Simulation summary

| Formula | Symmetry | System | Method | Remark | Result |
|---|---|---|---|---|---|
| rhombohedral CsCu2BiCl6 | R-3 | uniaxial strain ε = -2% along [0001] | r2SCAN | - | lattice constant a 6.931 Å; cell parameter along the c axis 23.90 Å; calculated density 3.414 g/cm3; mean nearest-neighbor separation 2.397 Å; minimum distance from Cu to its nearest neighbors 2.220 Å; distance from copper to the furthest atom in its first coordination sphere 2.220 Å |
| rhombohedral BaSrPCl | R3m | - | r2SCAN | - | atomic volume 32.8 Å3/atom |
| orthorhombic NbRuRhPt | Pmmm | - | PBEsol | - | bulk resistivity at room temperature 9.5 μΩ-cm |
| tetragonal AgAu5In2 | I4/mmm | - | HSE06 | doubtful: it relaxed to a cell whose proportions differ from the given one's by over 8% | formation enthalpy -0.14 eV/atom |
| monoclinic Pt3Cd2 | C2/m | - | PET-MAD-S 1.6 (machine-learned potential) | - | highest Γ-point phonon frequency of the simulation cell 196.0 cm⁻¹ |
| tetragonal BeCN2 | I-4m2 | - | LDA | - | stiffness matrix element C33 500.7 GPa; stiffness matrix element C44 4.45 GPa; Hill-averaged Poisson ratio 0.383 |
| orthorhombic ordered RbAuSe1.5S0.5 | Amm2 | - | WC | - | mh* (harmonic average over directions) 4.029 m_e; enthalpy of mixing ΔH_mix from the P4/mbm end members RbAuS2 and RbAuSe2 3.014 meV atom⁻¹ |
| tetragonal Ti2AgZn | I4/mmm | - | PBEsol | - | formation enthalpy -0.07 eV/atom |